First-principles data

r2SCAN+D3(BJ) predicts that SnPtS2Se2 (P3m1) (+1.2% [1-100] uniaxial strain) has a computed band gap of 0.56 eV.
GGA-PBE gives Rb2LiRhF6 (P-3m1) a computed band gap of 2.24 eV.
HSE03 predicts that pyrite-type RuS2 (Pa-3) has a computed band gap of 1.32 eV. In experiments on it, the band gap is 1.4 eV.
GGA-PBEsol predicts that MnFe2 (C2/m) (-2.4% [001] uniaxial strain) has a computed band gap of 0.00 eV.
r2SCAN meta-GGA predicts that CsFeMo2O8 (P-3m1) has a computed band gap of 1.88 eV.
HSE06@PBE predicts that Mg2Cd2CaZnSe6 (Cm) has a computed band gap of 2.36 eV.
r2SCAN meta-GGA predicts that Mg2SnSiN4 (I-4) (at p = 8 GPa) has a computed band gap of 2.91 eV.
GGA-PBEsol gives Ge5SiN8 (Pm) a computed band gap of 2.20 eV.